First-principles data

Compound	System	Method	Remark	Vertical level above valence band of 4H-SiC (charge +2 to +1) [eV]	Relaxation energy after the vertical transition (charge +2 to +1) [eV]	Vertical level above valence band of 4H-SiC (charge +1 to +2) [eV]	Relaxation energy after the vertical transition (charge +1 to +2) [eV]	Mass-weighted displacement ΔQ between the charge states (+2/+1) [amu^½ Å]
V_C near the interface of SiO2 on the 4H polytype of SiC, (1-100) face	3.7 Å into the 4H-SiC from interface 1, at a site bonded to 4 Si	HSE06	one site in one model; this method missed its lab check	1.82	0.49	0.81	0.52	1.6